According to r²SCAN, In2Ga3P3S3 in Pmm2 has an rms displacement of P along the a axis at 298 K of 0.086 Å, an rms displacement of P along the b axis at 298 K of 0.091 Å, an rms thermal displacement of P atoms parallel to c at 298 K of 0.090 Å, an rms displacement of S along the a axis at 298 K of 0.158 Å, an rms displacement of S along the b axis at 298 K of 0.104 Å and an rms thermal displacement of S atoms parallel to c at 298 K of 0.108 Å. At the r²SCAN+rVV10 level, In2Te3 in Imm2 shows an rms displacement of In along the a axis at 298 K of 0.143 Å, an rms displacement of In along the b axis at 298 K of 0.135 Å, an rms thermal displacement of In atoms parallel to c at 298 K of 0.145 Å, an rms displacement of Te along the a axis at 298 K of 0.161 Å, an rms displacement of Te along the b axis at 298 K of 0.133 Å and an rms thermal displacement of Te atoms parallel to c at 298 K of 0.135 Å. At the r²SCAN level, Cu2HgSiTeS3 in Cm shows an rms displacement of S along the b axis at 298 K of 0.102 Å. According to r²SCAN+rVV10, Ag2CdSiTe3Se in Cm has an rms displacement of Si along the a axis at 298 K of 0.114 Å, an rms displacement of Si along the b axis at 298 K of 0.114 Å, an rms thermal displacement of Si atoms parallel to c at 298 K of 0.114 Å, an rms displacement of Te along the a axis at 298 K of 0.154 Å, an rms displacement of Te along the b axis at 298 K of 0.140 Å and an rms thermal displacement of Te atoms parallel to c at 298 K of 0.145 Å. At the r²SCAN level, Mg(ClO4)2 in P21/c shows an rms displacement of O along the a axis at 298 K of 0.140 Å, an rms displacement of O along the b axis at 298 K of 0.138 Å and an rms thermal displacement of O atoms parallel to c at 298 K of 0.135 Å. According to r²SCAN+U, K2MnF6 in P63mc has an rms thermal displacement of K atoms parallel to c at 298 K of 0.146 Å, a square root of the mean-square displacement (MSD) of K along an axis normal to c at 298 K of 0.135 Å, an rms thermal displacement of Mn atoms parallel to c at 298 K of 0.112 Å, a square root of the mean-square displacement (MSD) of Mn along an axis normal to c at 298 K of 0.104 Å, an rms thermal displacement of F atoms parallel to c at 298 K of 0.153 Å and a square root of the mean-square displacement (MSD) of F along an axis normal to c at 298 K of 0.146 Å. At the r²SCAN+rVV10 level, Ga3AsSe3 in Cm shows an rms displacement of Se along the a axis at 298 K of 0.102 Å, an rms displacement of Se along the b axis at 298 K of 0.117 Å and an rms thermal displacement of Se atoms parallel to c at 298 K of 0.102 Å. At the r²SCAN+rVV10 level, Cu2MnSnTe3S in Cm shows an rms displacement of Cu along the a axis at 298 K of 0.138 Å, an rms displacement of Cu along the b axis at 298 K of 0.135 Å, an rms thermal displacement of Cu atoms parallel to c at 298 K of 0.139 Å, an rms displacement of Mn along the a axis at 298 K of 0.120 Å, an rms displacement of Mn along the b axis at 298 K of 0.132 Å and an rms thermal displacement of Mn atoms parallel to c at 298 K of 0.126 Å. At the r²SCAN+rVV10 level, AgCuHgGeSe4 in I-4 shows an rms thermal displacement of Ge atoms parallel to c at 298 K of 0.107 Å, a square root of the mean-square displacement (MSD) of Ge along an axis normal to c at 298 K of 0.105 Å, an rms thermal displacement of Se atoms parallel to c at 298 K of 0.129 Å and a square root of the mean-square displacement (MSD) of Se along an axis normal to c at 298 K of 0.129 Å. According to r²SCAN+U, Fe(SeO4)F in C2/c has an rms displacement of O along the a axis at 298 K of 0.116 Å, an rms displacement of O along the b axis at 298 K of 0.103 Å, an rms thermal displacement of O atoms parallel to c at 298 K of 0.120 Å, an rms displacement of F along the a axis at 298 K of 0.126 Å, an rms displacement of F along the b axis at 298 K of 0.120 Å and an rms thermal displacement of F atoms parallel to c at 298 K of 0.075 Å. According to r²SCAN, BaSi7P10 in P1 has an rms displacement of P along the a axis at 298 K of 0.087 Å, an rms displacement of P along the b axis at 298 K of 0.084 Å and an rms thermal displacement of P atoms parallel to c at 298 K of 0.084 Å. At the r²SCAN+rVV10 level, AlPSe3S in P1 shows an rms displacement of Al along the a axis at 298 K of 0.104 Å, an rms displacement of Al along the b axis at 298 K of 0.106 Å, an rms thermal displacement of Al atoms parallel to c at 298 K of 0.105 Å, an rms displacement of P along the a axis at 298 K of 0.096 Å, an rms displacement of P along the b axis at 298 K of 0.099 Å and an rms thermal displacement of P atoms parallel to c at 298 K of 0.095 Å.